First-principles data

Within r2SCAN, Ga2BiS4 (P4/nnc) is found to have an E_form of -0.71 eV per atom. Within HSE06+D3, InAsO3 (R3m) is found to have an E_form of -1.40 eV per atom. Within HSE06+D3, BiTeO4 (Cc) is found to have an E_form of -1.15 eV per atom. Within r2SCAN, MnLu2S4 (Fd-3m) is found to have an E_form of -1.99 eV per atom. Cu7Pd6 (I4/mmm) was studied in r2SCAN, where its E_form equals -0.12 eV per atom. In6WO12 (R-3) was studied in HSE06, where its E_form equals -1.72 eV per atom. Within r²SCAN+rVV10, PbTi3O7 (P21/m) is found to have an E_form of -3.03 eV per atom. Within r2SCAN, Co3CsO6 (Cmcm) is found to have an E_form of -1.38 eV per atom.